Computed values

r2SCAN predicts that PdZrTe2 (P3m1) has a mass per unit volume of 7.07 g cm⁻³ and a cohesive energy (E_coh) of 4.35 eV/atom. r2SCAN+rVV10 predicts that KNd12Co12Si12 (Cmmm) has a mass per unit volume of 5.93 g cm⁻³, an E_hull (compound itself excluded from the hull) of 40 meV per atom and a density of states at the Fermi level of 0.24 per eV per atom. r2SCAN gives Sr2NiO4 (I4/mmm) a mass per unit volume of 5.57 g cm⁻³, an E_hull (compound itself excluded from the hull) of 56 meV per atom, a cohesive energy (E_coh) of 4.99 eV/atom and a density of states at the Fermi level of 0.63 per eV per atom. r2SCAN+rVV10 predicts that Sc4AsS4 (R-3m) has a mass per unit volume of 3.47 g cm⁻³, a cohesive energy (E_coh) of 5.61 eV/atom and a density of states at the Fermi level of 0.171 per eV per atom. r2SCAN predicts that UZnAsN (R-3m) has a mass per unit volume of 9.23 g cm⁻³, an E_hull (compound itself excluded from the hull) of -6 meV per atom and a cohesive energy (E_coh) of 4.70 eV/atom. r2SCAN predicts that La2PdGa (P21/m) has a mass per unit volume of 7.02 g cm⁻³, an E_hull (compound itself excluded from the hull) of 35 meV per atom, a cohesive energy (E_coh) of 4.43 eV/atom and a density of states at the Fermi level of 0.86 per eV per atom. r2SCAN gives SrMgSi (P4/nmm) a mass per unit volume of 3.00 g cm⁻³, an E_hull (compound itself excluded from the hull) of -76 meV per atom, a cohesive energy (E_coh) of 3.20 eV/atom and a density of states at the Fermi level of 0.03 per eV per atom. r2SCAN+rVV10 gives Al2TaSe4 (P-3m1) a mass per unit volume of 5.67 g cm⁻³, an E_hull (compound itself excluded from the hull) of 241 meV per atom, a cohesive energy (E_coh) of 4.50 eV/atom and a density of states at the Fermi level of 0.25 per eV per atom. r2SCAN predicts that Sb2Si2O7 (C2/m) has a mass per unit volume of 4.66 g cm⁻³, an E_hull (compound itself excluded from the hull) of 138 meV per atom and a cohesive energy (E_coh) of 5.27 eV/atom. r2SCAN+U gives cobalt aluminum oxide (Fd-3m) a mass per unit volume of 4.41 g cm⁻³. In experiments on CoAl2O4 (Fd-3m), the density is 4.44 g/cm³ (spinel, X-ray density). r2SCAN gives TaSbO4 (C2/c) a mass per unit volume of 7.40 g cm⁻³ and a cohesive energy (E_coh) of 6.03 eV/atom. In the lab, TaSbO4 (stibiotantalite, Pna21) shows a density of 7.5 g/cm³ (single crystal, specific gravity). r2SCAN+rVV10 predicts that Th3TeO8 (Cm) has a mass per unit volume of 9.22 g cm⁻³, an E_hull (compound itself excluded from the hull) of 80 meV per atom and a cohesive energy (E_coh) of 7.09 eV/atom. r2SCAN gives lanthanum cobalt oxide (P63/mmc) (no spin) a mass per unit volume of 7.33 g cm⁻³ and a cohesive energy (E_coh) of 5.96 eV/atom. Experiment gives LaCoO3 (R-3c) a density of 7280 kg/m³ (298 K, theoretical density from lattice constants). r2SCAN gives hexagonal BaAl2O4 (P63) a mass per unit volume of 4.07 g cm⁻³, an E_hull (compound itself excluded from the hull) of -23 meV per atom and a cohesive energy (E_coh) of 6.27 eV/atom. r2SCAN gives CaHo2MgSe4 (I4/mmm) a mass per unit volume of 6.34 g cm⁻³, an E_hull (compound itself excluded from the hull) of 96 meV per atom and a density of states at the Fermi level of 0.35 per eV per atom. r2SCAN+rVV10 gives PdPt3Sn4S4 (P1) a mass per unit volume of 9.29 g cm⁻³, an E_hull (compound itself excluded from the hull) of -1 meV per atom and a cohesive energy (E_coh) of 4.74 eV/atom. r2SCAN gives ScAl31N32 (P-43m) a mass per unit volume of 3.27 g cm⁻³, an E_hull (compound itself excluded from the hull) of 46 meV per atom and a cohesive energy (E_coh) of 5.80 eV/atom. r2SCAN predicts that In2Mo5O10 (P-1) has a mass per unit volume of 5.93 g cm⁻³, an E_hull (compound itself excluded from the hull) of 98 meV per atom and a density of states at the Fermi level of 0.11 per eV per atom. r2SCAN predicts that TaBe (Cmcm) has a mass per unit volume of 12.09 g cm⁻³, a cohesive energy (E_coh) of 6.09 eV/atom and a density of states at the Fermi level of 0.602 per eV per atom. r2SCAN gives LiTa3S6 (P6322) a mass per unit volume of 6.50 g cm⁻³, an E_hull (compound itself excluded from the hull) of -10 meV per atom, a cohesive energy (E_coh) of 5.66 eV/atom and a density of states at the Fermi level of 0.42 per eV per atom. r2SCAN+rVV10 predicts that SnSiF6 (R-3) has a mass per unit volume of 4.19 g cm⁻³, an E_hull (compound itself excluded from the hull) of 37 meV per atom and a cohesive energy (E_coh) of 4.75 eV/atom. r2SCAN gives TiV2C3 (C2/m) a mass per unit volume of 5.55 g cm⁻³, an E_hull (compound itself excluded from the hull) of 44 meV per atom, a cohesive energy (E_coh) of 6.83 eV/atom and a density of states at the Fermi level of 0.46 per eV per atom. r2SCAN+rVV10 gives Sr9Bi2Te6 (P-31m) a mass per unit volume of 4.76 g cm⁻³, an E_hull (compound itself excluded from the hull) of 85 meV per atom and a cohesive energy (E_coh) of 3.89 eV/atom. r2SCAN predicts that MnCo (Cmmm) has a mass per unit volume of 7.80 g cm⁻³, an E_hull (compound itself excluded from the hull) of 29 meV per atom, a cohesive energy (E_coh) of 4.14 eV/atom and a density of states at the Fermi level of 0.31 per eV per atom. r2SCAN gives LiCuO2 (Cmcm) a mass per unit volume of 4.54 g cm⁻³, an E_hull (compound itself excluded from the hull) of 30 meV per atom and a cohesive energy (E_coh) of 4.04 eV/atom. r2SCAN+rVV10 predicts that RbNaLi6Si8O20 (P2/m) has a mass per unit volume of 2.53 g cm⁻³, an E_hull (compound itself excluded from the hull) of 29 meV per atom and a cohesive energy (E_coh) of 5.79 eV/atom. r2SCAN+rVV10 predicts that TlCuSc2SeS3 (P2/m) has a mass per unit volume of 5.26 g cm⁻³, an E_hull (compound itself excluded from the hull) of 11 meV per atom and a cohesive energy (E_coh) of 4.86 eV/atom. r2SCAN predicts that Ag2CdSiS4 (I-42m) has a mass per unit volume of 4.51 g cm⁻³, an E_hull (compound itself excluded from the hull) of 14 meV per atom and a cohesive energy (E_coh) of 3.47 eV/atom. r2SCAN predicts that Tb4Ga13 (P4/mmm) has a mass per unit volume of 7.84 g cm⁻³, an E_hull (compound itself excluded from the hull) of 49 meV per atom and a density of states at the Fermi level of 0.35 per eV per atom. r2SCAN gives InSn4Te2 (R-3m) a mass per unit volume of 5.65 g cm⁻³, an E_hull (compound itself excluded from the hull) of 41 meV per atom, a cohesive energy (E_coh) of 3.03 eV/atom and a density of states at the Fermi level of 0.03 per eV per atom. LDA predicts that GaSnTaO6 (P42nm) has a mass per unit volume of 7.81 g cm⁻³. r2SCAN predicts that Cu2MgGeO4 (Pc) has a mass per unit volume of 5.06 g cm⁻³, an E_hull (compound itself excluded from the hull) of 177 meV per atom and a cohesive energy (E_coh) of 4.58 eV/atom.